hcp Au (P63/mmc)
functional: WC
remark: doubtful: it includes the strain energy of another functional's geometry
E − E_fcc: 3.26 meV atom⁻¹